Computed values

1. calcium-doped HfO2, monoclinic P21/c polymorph, 3.12% cation-site substitution, 1.56% of O sites vacant as compensation, clamped to the polar phase's (001) plane at +1% biaxial strain, in its own lowest orientation, one quasi-random Hf31CaO63 cell: PBEsol (remark: not checked against measurements) minimum pseudocubic lattice parameter 5.071 angstrom, intermediate pseudocubic lattice parameter 5.235 angstrom, largest of the three pseudocubic cell lengths 5.285 angstrom
2. tetragonal HfO2 in P42/nmc with non-compensating O vacancies at 3.12% of the O sites, stress-free, Hf32O62 cell: PBEsol (remark: not checked against measurements) minimum pseudocubic lattice parameter 5.038 angstrom, intermediate pseudocubic lattice parameter 5.038 angstrom, largest of the three pseudocubic cell lengths 5.160 angstrom
3. antipolar orthorhombic (Pbca) ZrO2 with Mg on 3.12% of the cation sites and compensating vacancies on 1.56% of the O sites, clamped to the polar phase's (001) plane at +3% biaxial strain, in its own lowest orientation, one quasi-random Zr31MgO63 cell: r²SCAN+rVV10 (remark: not checked against measurements) minimum pseudocubic lattice parameter 4.911 angstrom, intermediate pseudocubic lattice parameter 5.210 angstrom, largest of the three pseudocubic cell lengths 5.419 angstrom
4. scandium-doped HfO2, monoclinic P21/c polymorph, 6.25% cation-site substitution, 1.56% of O sites vacant as compensation, clamped to the polar phase's (111) plane at 0% biaxial strain, in its own lowest orientation, one quasi-random Hf30Sc2O63 cell: LDA (remark: not checked against measurements; the monoclinic phase is strongly distorted) minimum pseudocubic lattice parameter 5.010 angstrom, intermediate pseudocubic lattice parameter 5.118 angstrom, largest of the three pseudocubic cell lengths 5.318 angstrom